Crystal; Symmetry; System; Functional; Remark; Result
Cu2La2Se5; P4_2/m; -; MACE-MPA-0 (machine-learned potential); -; formation enthalpy -1.13 eV per atom
Al5Co4Mn; P4/mmm; -; SevenNet-0 (machine-learned potential); -; average volume per atom 11.9 A^3/atom
Zn5Hg2Te7; I-4m2; -; vdW-DF-cx; -; formation enthalpy -0.25 eV per atom
Ni4PtPdMn4; P4/m; -; GGA-PBEsol; -; magnetic moment per atom 1.68 μ_B/atom
MoSrS3; Pm-3m; -; GGA-PBEsol; -; average volume per atom 20.8 A^3/atom
ZnAs2Te; R3m; -; r²SCAN+D3(BJ); -; average volume per atom 24.8 A^3/atom
BiNSe2F6; Cmmm; -; rev-vdW-DF2; doubtful: two programs disagree under rev-vdW-DF2; electron effective mass m* 1.70 m₀
HgBa2As2; Cmc2_1; (001) in-plane biaxial strain of -2.4%; HSE06; -; average volume per atom 31.9 A^3/atom